Simulation summary

Crystal & Symmetry & Case & Theory & Electron affinity [eV] \\
\hline
monoclinic NaSbS2 & #15 & (001) facet, 14.2 Å slab & HSEsol & 3.81 \\